First-principles data

Crystal	Space group	Theory	Result
NiMn$_2$O$_3$	P$\bar{3}$m1, No. 164	PBE	highest spin magnetic moment among all atomic sites 3.950 Bohr magnetons
MoWS$_6$	P4/mmm, No. 123	PET-MAD-S 1.6 (machine-learned potential)	cell volume per atom 25.4 Å^3/atom